Calculated properties

Task: estimate the transition-state theory on rev-vdW-DF2//r2SCAN+rVV10 result for the reaction [C6H6N]* + Hf(NMe2)4 → NMe2* + [C6H6N]Hf(NMe2)3 (Hf(NMe2)4 = tetrakis(dimethylamido)hafnium) at a full inhibitor layer of aniline (bound by aniline → C6H6N* + ½ H2; 4.3 per nm²), less one molecule per cell, on clean NiAl(110) (A = 0.92 nm², P = 10 Pa) (remark: not checked against measurements; crowded by its periodic images; from a constrained structure, not a true saddle; with estimated vibrations).
Answer: log10 of the net turnover frequency in s⁻¹ at 150 °C, neglecting competing reactions -23.8, log10 of the net turnover frequency in s⁻¹ at 250 °C, neglecting competing reactions -20.5 and log10 of the net turnover frequency in s⁻¹ at 350 °C, neglecting competing reactions -18.3

Q: What does transition-state theory on optB88-vdW//r2SCAN+rVV10 give for the reaction RuCpEt(CO)2 → Ru(C5H5)Et(CO)* + CO* (RuCpEt(CO)2 = dicarbonyl(cyclopentadienyl)(ethyl)ruthenium) at a full inhibitor layer of (dimethylamino)trimethylsilane (bound by SiMe3(NMe2) → SiC5H14N* + ½ H2; 1.9 per nm²), less one molecule per cell, on pristine Ru(0001) (A = 1.57 nm², P = 10 Pa) (remark: not checked against measurements; the product can fall back, so it assumes a further step that takes 1 s; with estimated vibrations)?
A: The log10 of the net turnover frequency in s⁻¹ at 150 °C, neglecting competing reactions is 1.9, the log10 of the net turnover frequency in s⁻¹ at 250 °C, neglecting competing reactions is 1.7 and the log10 of the net turnover frequency in s⁻¹ at 350 °C, neglecting competing reactions is 1.7.